DFT results

Task: estimate the r²SCAN result for an H atom (neighbours Zn at 1.72 Å (which has 4 O), In at 2.13 Å (6 O); nearest O at 2.17 and 2.52 Å) with the most spin in its sphere at interstitial H (charge 0; as H on metal; nearest metals Zn at 1.7 Å, In at 2.1 Å, In at 2.7 Å, In at 3.1 Å and Ga at 3.3 Å) in InGaZnO₄ (amorphous) (remark: a learned potential made the glass; the structure isn't a minimum in HSE06; this form is never the stable one in HSE06).
Answer: net s spin on the atom (in its PAW sphere) 0.197 electrons

Task: estimate the r2SCAN+rVV10 result for an isolated slab with 8 metal-atom layers built from bulk ferroelectric Pca21 HfO₂ in the (101) orientation (polar axis c, with 1 × (O added as a peroxide) on each face per 36 Å² cell) (remark: not checked against measurements; includes the effect of the field from its faces' net charge; it may have no barrier to the lower form; only metastable).
Answer: excess stress per face along the cell's 5.01 Å edge (positive if tensile) -4.61 N/m, excess stress per face perpendicular to the cell's 5.01 Å edge (positive if tensile) 2.00 N/m and magnitude of the shear excess stress per face along the cell's 5.01 Å edge 0.56 N/m

Q: What does LAK on r2SCAN geometries give for an O atom (bonded to 3 In at 2.08 to 2.11 Å) in amorphous In-Zn oxide (In:Zn = 5:1) (defect-free, quenched sample 2) (remark: such values missed their lab check; a learned potential made the glass)?
A: The quadrupole coupling C_Q of ¹⁷O is 4.10 MHz.

Q: What does RPBE//r2SCAN+rVV10 give for the reaction Sb(CH3)3(g) → Sb(CH3)2* + CH3* (dissociative adsorption) at two neighbouring rebonded atoms at a step's foot (bare Si and bare Si) on otherwise hydrogen-terminated Si(001) 2x1 surface with rebonded SB-type steps (4.73 nm² cell) (remark: r2SCAN+rVV10 missed its lab check on barriers)?
A: The activation barrier (from the adsorbed state) is 1.34 eV, the transition-state energy (relative to the separated reactants) is 0.59 eV and the reverse barrier is 2.80 eV.

Task: estimate the PBEsol ΔSCF on r2SCAN+rVV10 geometries result for an O atom (in C8H14HfNO; bonded to C and Hf; accepting an H bond from O) of the adsorbed product of the step O-Hf(C5H5)(NMe2)2* + MeOH → O-Hf(C5H5)(NMe2)(OMe)* + HNMe2 (earlier: HfCp(NMe2)3 binds at O-H and loses NMe2 as HNMe2) on α-cristobalite SiO₂(101) slab with single (Q3) silanols at a coverage of 4.9 nm⁻² (coverage 0.61 per nm²) (remark: not checked against measurements; the product may have lower forms).
Answer: core-level O 1s binding-energy shift (relative to O bonded to H and C in gaseous MeOH) -1.77 eV

Task: estimate the ωB97M-V//ωB97X-D3(BJ) result for the gas-phase ion-pair formation e⁻ + GaMe(AsH3) → Ga(AsH3)⁺ + CH3⁻ + e⁻ (remark: not checked against measurements).
Answer: thermochemical threshold energy at 0 K 7.94 eV

Q: What does ωB97X-D3(BJ) give for the gas-phase oxidative addition Ru(C2H5)Cp(CO) + CH3CH2I → Ru(C2H5)2CpI(CO)?
A: The Hirshfeld charge on the Ru in the product is 0.38 e.

Q: What does optB88-vdW//rev-vdW-DF2 give for the reaction Al(C2H5)Br2* → Al(C2H5)Br* + Br* on Al-terminated Al3Ti(110) (remark: the same calculation in rev-vdW-DF2 missed its lab check; the top lies below the separated reactants or products)?
A: The activation barrier from the adsorbed reactant is 0.11 eV and the energy of the transition state relative to the gas-phase reactant is -1.82 eV.

Q: What does r2SCAN+rVV10 give for the reaction Hf(NMe2)4 → C8H23HfN4* + H* (by C-H scission; Hf(NMe2)4 = tetrakis(dimethylamido)hafnium) at a full inhibitor layer of C6H6 (bound by C6H6 → C6H6*; 2.5 per nm²) on bare Ru(0001) (1.57 nm² cell) (remark: not checked against measurements; includes a rearrangement of the surface; the inhibitors move aside, over an unknown barrier)?
A: The transition-state energy (relative to the separated reactants) is 0.95 eV, the activation barrier (from the adsorbed state) is 1.81 eV, the shift of the transition-state energy by the inhibitor (inhibited less uninhibited surface, each at its best site) is 4.53 eV and the reaction energy (from the separated reactants to the adsorbed products) is -0.10 eV.

Q: What does DD-r2SCAN give for the vacancy–hydrogen complex (V_Ga–Hᵢ) in zinc-blende GaP (in its lowest form at each charge) (remark: not checked against measurements)?
A: The transition level above valence band (-1/-2) is 0.84 eV, the pressure coefficient of the transition level's height above the valence band (-1/-2) is -12 meV/GPa and the pressure coefficient of the transition level's depth below the conduction band (-1/-2) is -5 meV/GPa.

Q: What does r2SCAN + T-matrix and Boltzmann transport give for hafnium substituting for aluminum in wurtzite AlN (charge +1, no free-carrier scattering, 1e20 defects/cm³) (remark: this method missed its lab check on dopants that give free carriers)?
A: The mean phonon-defect scattering rate from the mass change alone (2 THz) is 6.5 ns⁻¹, the mean phonon-defect scattering rate from the mass change alone (3 THz) is 110 ns⁻¹, the mean phonon-defect scattering rate from the mass change alone (4 THz) is 560 ns⁻¹, the mean phonon-defect scattering rate from the mass change alone (6 THz) is 91 ns⁻¹, the mean phonon-defect scattering rate from the mass change alone (8 THz) is 56 ns⁻¹ and the mean phonon-defect scattering rate from the mass change alone (12 THz) is 75 ns⁻¹.

Task: estimate the r2SCAN+rVV10 result for polar orthorhombic (Pca21) HfO2 with Sc on 12.5% of the cation sites and F on 6.25% of the anion sites (stress-free, one quasi-random Hf28Sc4O60F4 cell, uniform polarization reversal with oxygen crossing the cation planes, through Pbcm).
Answer: volume per cation site (at the transition state) 32.51 Å³ and calculated band gap (at the transition state) 4.7 eV

Task: estimate the HSE06 on r2SCAN+rVV10 geometries result for a 180° ferroelectric domain wall lying in the (11-20) plane of wurtzite ZnO (the armchair inversion boundary, at +5% biaxial strain across the polar axis) (remark: not checked against measurements; small changes of the gap are unreliable).
Answer: calculated band gap (of a single domain, on the supercell's k-mesh) 2.5 eV, calculated band gap (with the walls, on the supercell's k-mesh) 2.5 eV, valence band edge relative to a single domain's 0.01 eV and conduction band edge relative to a single domain's 0.01 eV

Task: estimate the r2SCAN-D4/SMD//B3LYP-D4 result for H₂O₂-mediated Si–O bond scission in the SiO₂ model cluster Si(OSiH₃)F₂-OSiH₃ in water without cleavage of the etchant's O–O bond (3 further explicit waters, etchant at 1 mol/L, associative path) (remark: this method missed its lab check; the change with temperature is unreliable).
Answer: log10 of the Eyring rate per bond in s⁻¹ (80 °C, 1 mol/L of etchant) 1.1

Q: What does rev-vdW-DF2 give for one Ru atom adsorbed on (2×1)-O/Mo(110) with 1/2 ML O at 3-fold hollow sites (remark: the same calculation in r2SCAN+rVV10 missed its lab check on metal adatoms; the adatom is metastable, as it's lower once it enters or rearranges the surface)?
A: The adsorption energy from the free atom (negative if bound) is -5.262 eV.

Q: What does r2SCAN-D4//PBE0-D3(BJ) give for the gas-phase reaction Rh(Me-amd)(cod) + NH3 → Rh(NH2)(cod) + HMe-amd (Me-amd: N,N'-dimethylacetamidinato, cod: 1,5-cyclooctadiene) (remark: not checked against measurements; the saddle lies below the separated products; the reactants first form a complex; the barrier from the reactants' complex may be much higher)?
A: The activation enthalpy at 298 K (one step, from separated reactants) is -13.1 kJ/mol.